compound & space group & case & theory & theoretical energy gap [eV] \\
\hline
GaRh2Ta & I4/mmm, tetragonal & lattice parameters set to HfRh2Ga values & mBEEF & 0.0 \\